Calculated properties

Formula  Case  Theory  Minimum adsorbate–surface H–Rh distance [angstrom]
adsorbed H atom on CH2CHCH2-precovered Rh(111), CH2CHCH2 precoverage 2.0 × 10¹⁴ cm⁻²  slab cell with a surface area of 1.01 nm²  rev-vdW-DF2  1.83